| compound | space group | system | theory | remark | result |
|---|---|---|---|---|---|
| chalcopyrite Ga0.5Al0.5As | - | - | GGA-PBEsol | without LO-TO splitting | highest Γ-point phonon frequency 358 cm⁻¹ |
| germanium diphosphide | Pa-3, No. 205 | - | r²SCAN | - | lowest optical phonon frequency at Γ (imaginary shown as negative) 95.31 cm⁻¹ |
| CaAg2Te2 | P-3m1 | - | SCAN+rVV10 | - | mean atomic volume 26.8 Å3/atom |
| In2SrCl2Br2 | C2/m, No. 12 | - | LDA | - | hole conductivity effective mass (directional harmonic mean) 0.894 m_0 |
| TbAgTe2 | P-421m | - | HSEsol | - | maximum local spin moment 6.027 Bohr magnetons |
| Sb4O4SeS | Pm | - | SCAN+rVV10 | - | ΔEf -0.95 eV atom⁻¹ |
| Ge3O4 | P21/c | +1.5% uniaxial strain along [001], other dimensions held | DD-RSH-CAM | - | computed smallest direct gap 3.940 eV |
| SnZn4Se5 | I-4, No. 82 | - | r2SCAN+SOC | - | hole conductivity effective mass (directional harmonic mean) 0.967 m_0 |
| InAl3P3Sb | Pmm2, No. 25 | +3% (001) biaxial strain | PET-OMAD-S (machine-learned potential) | without LO-TO splitting | highest Γ-point phonon frequency 396 cm⁻¹ |
| In5GaP6 | P31m | - | GGA-PBEsol | without LO-TO splitting | highest Γ-point phonon frequency 348 cm⁻¹ |
| iron metagermanate | Pmma, No. 51 | - | r2SCAN+rVV10 | - | lowest optical phonon frequency at Γ (imaginary shown as negative) -32.32 cm⁻¹ |
| In2GaAsSb2 | P-4m2 | - | GGA-PBEsol | - | ΔEf -0.11 eV atom⁻¹ |
| In4GaPSb4 | R3m, No. 160 | - | r²SCAN | - | bulk modulus 47 GPa |
| LuMoN3 | Cmcm, No. 63 | - | GGA-PBEsol | - | hole conductivity effective mass (directional harmonic mean) 0.638 m_0; Voigt–Reuss–Hill shear modulus 75.09 GPa; Young's modulus E in the Hill approximation 195.0 GPa; Hill-averaged Poisson ratio 0.298; longitudinal sound velocity vl (polycrystalline) 5.652 km/s |
| NiPd5 | Cmmm, No. 65 | - | HSE | doubtful: the run may have ended in a false, metastable or unconverged electronic or spin state | lowest optical phonon frequency at Γ (imaginary shown as negative) -185.2 cm⁻¹ |
| BaSr2CaS4 | Cmmm, No. 65 | - | GGA-PBEsol | doubtful | me* 0.42 m_0 |
| VCr2Co6Al3 | Immm, No. 71 | - | GGA-PBEsol | - | ΔH_mix relative to CrCo2Al (Fm-3m) and VCo2Al (Fm-3m) -9.919 meV/atom; Hill-averaged Poisson ratio 0.293; longitudinal sound velocity vl (polycrystalline) 7.041 km/s; aggregate shear-wave velocity VS 3.809 km/s; Debye temperature ΘD from the average sound velocity 563.8 K |
| Zn3HgS3Te | Pmm2, No. 25 | - | PET-MAD-S 1.6 (machine-learned potential) | - | mean atomic volume 23.1 Å3/atom |
| Ba4SnGeSeS7 | P1 | - | optB88-vdW | - | mean atomic volume 29.9 Å3/atom |
| InGa5Sb4As2 | P1, No. 1 | - | r²SCAN | - | mean atomic volume 27.7 Å3/atom |
| InGa4Al2Sb7 | R3m | - | GGA-PBEsol | - | ΔEf -0.10 eV atom⁻¹ |
| SnCl3 | R-3, No. 148 | - | LDA | - | mean atomic volume 30.4 Å3/atom |
| Cu2InGaS4 | I-4, No. 82 | - | HSE | - | computed smallest direct gap 1.708 eV |
| ScZrN | P-6m2, No. 187 | - | PET-MAD-S 1.6 (machine-learned potential) | - | elastic modulus C44 56.03 GPa; Hill-averaged Poisson ratio 0.228; longitudinal sound velocity vl (polycrystalline) 6.597 km/s; aggregate shear-wave velocity VS 3.918 km/s; Debye temperature ΘD from the average sound velocity 514.7 K |
| HfRhNiCu | Pmmm, No. 47 | - | r²SCAN | - | a 3.596 Å; lattice parameter b 3.886 Å; c 3.952 Å; density 12.14 g/cm3; mean NN distance 2.647 Å |
| Zr2PdCu | P4/mmm, No. 123 | - | HSE | - | bulk modulus 135 GPa |
| KCdSbCl6 | P312, No. 149 | under biaxial strain of -3% in the (0001) plane, other dimensions fixed | r²SCAN | without LO-TO splitting | highest Γ-point phonon frequency 259 cm⁻¹ |
| LiSiNO | R3m, No. 160 | - | SevenNet-l3i5 (machine-learned potential) | - | lowest optical phonon frequency at Γ (imaginary shown as negative) 230.4 cm⁻¹ |
| HfZrGa | P6_3/mmc, No. 194 | - | GGA-PBEsol | without LO-TO splitting | highest Γ-point phonon frequency 193 cm⁻¹ |
| hexagonal-diamond Ge | P63/mmc | +1.2% biaxial strain in the (11-20) plane | vdW-DF3-opt2 | - | ΔE vs. the undeformed cell 3.170 meV/atom; ⟨σ∥⟩ (tension positive) 1.734 GPa |
| strontium diphosphate | C2/m, No. 12 | shear strain of +3.38% between the [001] and [010] directions | r²SCAN | without LO-TO splitting | highest Γ-point phonon frequency 1104 cm⁻¹ |
| ScZr2Si | I-4m2, No. 119 | cell parameters taken from ScZr2Al | r²SCAN | - | density of states within about 0.2 eV of the Fermi energy 1.064 states/eV per atom; average vF 2.567 10⁵ m/s; isotropically averaged Drude plasma energy 3.317 eV; Drude ħω_p (ab-plane component) 3.627 eV; free-carrier plasma energy in the c direction 2.590 eV; direction-averaged ρλ 13.11 10⁻¹⁶ Ω m² |